Simulation summary

cubic BaSr2Mg (Fm-3m) / HSE / softest optical mode frequency at q = 0 (negative if unstable): 79.38 cm-1